First-principles data

formula & symmetry & method & formation energy [eV per atom] \\
\hline
La$_{2}$Pt$_{3}$SnSi$_{4}$ & No. 115 & r2SCAN & -0.99 \\
K2OsCOBr5 & Pnma & r2SCAN+rVV10 & -1.11 \\